transition-state theory on optB88-vdW//r²SCAN+rVV10 gives the reaction Ge-H* + GeH4 → Ge-GeH3* + H2 on dimerized (100) face of Si<sub>0.5</sub>Ge<sub>0.5</sub> (2×1 reconstruction, every dimer atom singly H-terminated) (cell footprint 1.22 nm², gas pressure set to 10 Pa) (remark: not checked against measurements; one random arrangement of the alloy) a common logarithm of k<sub>des</sub> in s⁻¹ for the volatile product at 250 °C of 10.9. transition-state theory on ωB97M-V//r²SCAN+rVV10 predicts that the reaction O-H* + Hf(NMe2)4 → O-Hf(NMe2)3* + HNMe2 (Hf(NMe2)4 = tetrakis(dimethylamido)hafnium) at a full inhibitor layer of dichlorodimethylsilane (bound by SiMe2Cl2 + H* → SiC2H6Cl* + HCl; 2.8 per nm²) on amorphous SiO<sub>2</sub> with 4.1 OH per 100 Å² of surface (cell footprint 1.45 nm², gas pressure set to 10 Pa) (remark: not checked against measurements; one patch of a glass that a learned potential made; the slab has a lower form; with estimated vibrations) has a common logarithm of k<sub>des</sub> in s⁻¹ for the volatile product at 250 °C of 12.3. transition-state theory on r²SCAN+rVV10 predicts that the reaction [C4H10O3P]* + Ru(tmm)(CO)3 → [C4H10O3P]Ru(tmm)(CO)2* + CO (Ru(tmm)(CO)3 = tricarbonyl(trimethylenemethane)ruthenium) at a full inhibitor layer of butylphosphonic acid (bound by BuPO3H2 + OH* → PC4H10O3* + H2O; 5.4 per nm²), less one molecule per cell, on amorphous Al<sub>2</sub>O<sub>3</sub> with 7.2 OH per 100 Å² of surface (cell footprint 1.11 nm², gas pressure set to 10 Pa) (remark: not checked against measurements; one patch of a glass that a learned potential made; the reference layer relaxed to a lower form; the slab has a lower form; with estimated vibrations) has a common logarithm of k<sub>des</sub> in s⁻¹ for the volatile product at 250 °C of 12.0 and a log10 of the fraction of impinging molecules that react at 250 °C of -16.8. transition-state theory on ωB97M-V//r²SCAN+rVV10 gives the reaction [C4H8O]H* + Hf(NMe2)4 → [C4H8O]Hf(NMe2)3* + HNMe2 (Hf(NMe2)4 = tetrakis(dimethylamido)hafnium) at a full inhibitor layer of butanal (bound by butanal + H* → C4H9O*; 3.0 per nm²) on hydroxylated ZrO<sub>2</sub>(-111) in the monoclinic phase, with 4.5 bridging OH/nm² (cell footprint 1.33 nm², gas pressure set to 10 Pa) (remark: not checked against measurements; with estimated vibrations) a common logarithm of k<sub>des</sub> in s⁻¹ for the volatile product at 250 °C of 12.4. transition-state theory on ωB97M-V//r²SCAN+rVV10 predicts that the reaction N-H* + Ge2H6 → N-GeH3* + GeH4 on a-Si<sub>2</sub>N<sub>2</sub>O with NH<sub>2</sub>, OH and NH surface densities of 1.7, 3.4 and 3.4 nm⁻² (cell footprint 1.18 nm², gas pressure set to 10 Pa) (remark: not checked against measurements; its edge-sharing tetrahedra may be unusually reactive; one patch of a glass that a learned potential made; the slab has a lower form; with estimated vibrations) has a common logarithm of k<sub>des</sub> in s⁻¹ for the volatile product at 250 °C of 12.6. transition-state theory on HSE06-D3(BJ)//r²SCAN+rVV10 predicts that the reaction C3H7Cl2Si* + H2 → C3H8Cl2Si + H* at a full inhibitor layer of trichloro(propyl)silane (bound by Si(nPr)Cl3 + H* → SiC3H7Cl2* + HCl; 2.6 per nm²) on NH<sub>2</sub>/NH-terminated amorphous Si<sub>3</sub>N<sub>4</sub> (4.3 NH<sub>2</sub>/nm², 4.3 NH/nm²) (cell footprint 1.16 nm², gas pressure set to 10 Pa) (remark: r2SCAN+rVV10 missed its lab check on layers' densities and losses; its edge-sharing tetrahedra may be unusually reactive; one patch of a glass that a learned potential made; the slab has a lower form) has a common logarithm of k<sub>des</sub> in s⁻¹ for the volatile product at 250 °C of 12.4. transition-state theory on HSE06-D3(BJ)//r²SCAN+rVV10 gives the reaction Ge-H* + Ge2H6 → Ge-GeH2(GeH3)* + H2 on Ge(100)-(2×1):H with one H per dimer atom (cell footprint 1.28 nm², gas pressure set to 10 Pa) (remark: not checked against measurements) a common logarithm of k<sub>des</sub> in s⁻¹ for the volatile product at 250 °C of 11.4. transition-state theory on HSE06-D3(BJ)//r²SCAN+rVV10 predicts that the reaction Si-H* + aniline → Si-NHPh* + H2 on 4H-SiC(0001) surface with each outermost Si atom capped by a single H (cell footprint 0.98 nm², gas pressure set to 10 Pa) (remark: not checked against measurements; on the hexagonally stacked one of this polytype's two terraces) has a common logarithm of k<sub>des</sub> in s⁻¹ for the volatile product at 250 °C of 12.0. transition-state theory on r²SCAN+rVV10 gives the reaction MoO2Cl* + H2 → MoHO2* + HCl on amorphous Ta<sub>2</sub>O<sub>5</sub> at 4.7 OH per nm² with surface O-MoO<sub>2</sub>Cl* formed via O-H* + MoO<sub>2</sub>Cl<sub>2</sub> → O-MoO<sub>2</sub>Cl* + HCl (cell footprint 1.27 nm², gas pressure set to 10 Pa) (remark: not checked against measurements; one patch of a glass that a learned potential made; the precursor's own reaction is doubtful; the reference surface relaxed to a lower form; the slab has a lower form) a common logarithm of k<sub>des</sub> in s⁻¹ for the volatile product at 250 °C of 11.7 and a log10 of the fraction of impinging molecules that react at 250 °C of -15.6. transition-state theory on r²SCAN+rVV10 gives the reaction C4H12NOSi* + H2 → C4H13NOSi + H* at a full inhibitor layer of bis(dimethylamino)dimethylsilane (bound by SiMe2(NMe2)2 + H* → SiC4H12N* + C2H7N; 1.7 per nm²) on amorphous HfO<sub>2</sub> with 6.7 OH per 100 Å² of surface (cell footprint 1.19 nm², gas pressure set to 10 Pa) (remark: this method missed its lab check on layers' densities and losses; one patch of a glass that a learned potential made) a common logarithm of k<sub>des</sub> in s⁻¹ for the volatile product at 250 °C of 4.8 and a log10 of the fraction of impinging molecules that react at 250 °C of -20.9. transition-state theory on optB88-vdW//r²SCAN+rVV10 predicts that the reaction [C4H9S]* + Hf(NMe2)4 → NMe2* + [C4H9S]Hf(NMe2)3 (Hf(NMe2)4 = tetrakis(dimethylamido)hafnium) at a full inhibitor layer of butanethiol (bound by BuSH + OH* → C4H9S* + H2O; 5.2 per nm²) on amorphous InGaZnO<sub>4</sub> with 6.9 OH per 100 Å² of surface (cell footprint 1.16 nm², gas pressure set to 10 Pa) (remark: not checked against measurements; one patch of a glass that a learned potential made; the separated products may be too high; the slab has a lower form; with estimated vibrations) has a common logarithm of k<sub>des</sub> in s⁻¹ for the volatile product at 250 °C of 11.8. transition-state theory on HSE06-D3(BJ)//r²SCAN+rVV10 gives the reaction [C6H6N]* + MoCl5 → Cl* + [C6H6N]MoCl4 at a full inhibitor layer of aniline (bound by aniline + OH* → C6H6N* + H2O; 2.7 per nm²), less one molecule per cell, on amorphous TiO<sub>2</sub> with 4.1 OH per 100 Å² of surface (cell footprint 1.46 nm², gas pressure set to 10 Pa) (remark: not checked against measurements; in the adsorbed product the ligand only bridges to the surface; one patch of a glass that a learned potential made; the separated products may be too high; with estimated vibrations) a common logarithm of k<sub>des</sub> in s⁻¹ for the volatile product at 400 °C of 12.2.